[rev-vdW-DF2] C2H5 adsorbed on N(CH3)2-precovered Mo(110) with 4.5 N(CH3)2 per nm², 1.12 nm² cell (remark: this method missed its lab check on clean surfaces; the layer rearranges into a higher form than its reference, and a lower one may exist): formation energy relative to CH4(g) and H2(g) = 1.11 eV, adsorption energy difference from the bare surface (positive if weaker) = 0.70 eV
[HISS] O-site Cl in amorphous In-Zn mixed oxide ([In]:[Zn] = 1:5), at an O site originally bonded to In at 2.04 Å, In at 2.08 Å, In at 2.13 Å, Fermi level at the conduction band minimum, against ½Cl2 and ½O2 (remark: a learned potential made the glass; not checked against measurements; one site in one model): defect formation energy, q = +1 = 1.30 eV
[r2SCAN] N2 molecule at an interstitial site in amorphous InGaZnO with an In:Ga:Zn ratio of 3:2:1, at a site beside a void where it rests at charge 0 as an N2 molecule, with N bonded to no metal, and N bonded to no metal, Fermi level at the conduction band minimum, against N2 gas (remark: a learned potential made the glass; not checked against measurements; without dispersion; one site in one model; includes a lasting rearrangement of the glass): defect formation energy, q = 0 = 1.23 eV
[rev-vdW-DF2] Ru(dmbd) adsorbed on Al/Ru-terminated RuAl(110), dmbd: 2,3-dimethylbutadiene (remark: this method missed its lab check): ΔEf (vs. Ru(s), CH4(g), H2(g)) = 4.90 eV
[rev-vdW-DF2] Hf(MeCp)N adsorbed on Hf/N-terminated HfN(100) (remark: this method missed its lab check): energy of formation from Hf(s), CH4(g), NH3(g) and H2(g) = 4.39 eV
[HISS] interstitial O near the interface of amorphous Al2O3 on amorphous InGa3Zn2O8, 6.9 Å into the amorphous InGa3Zn2O8 from interface 2, bonded to 2 O at charge +2, bonded to 1 Ga + 2 In at charge -2, Fermi level at the VBM of amorphous InGa3Zn2O8, against O2 molecules (remark: one site in one model; not checked against measurements): formation energy (q = +2) = -2.49 eV, formation energy (q = +1) = -0.87 eV, formation energy (q = 0) = 1.07 eV
[rev-vdW-DF2] atomic H adsorbate on the Si termination of NbSi2(10-12) after preadsorption of F to an areal density of 7.8 atoms/nm², 1.53 nm² cell (remark: this method missed its lab check on clean surfaces; the surface itself rearranges; the layer has a lower arrangement that the search missed): E_f [reference species: H2(g)] = -0.24 eV, adsorption energy difference from the bare surface (positive if weaker) = 0.21 eV
[optB88-vdW//rev-vdW-DF2] CH2OH adsorbed on the MeCp-precovered Ru(0001) surface (1.9 MeCp/nm²), 1.59 nm² cell (remark: the same calculation in rev-vdW-DF2 missed its lab check on clean surfaces): energy of formation from CH4(g), H2O(g) and H2(g) = 0.84 eV